DFT results

compound & symmetry & functional & result \\
\hline
tetragonal Y-Cu-Al compound YCu8Al4 & I4/mmm, No. 139 & r²SCAN & ρλ along the worst axis 14.3 ×10⁻¹⁶ Ω m² \\
La3CoGa3Ge2 & P-62m & r²SCAN & ρλ along the worst axis 40.9 ×10⁻¹⁶ Ω m²; spin polarization of the current 36 % \\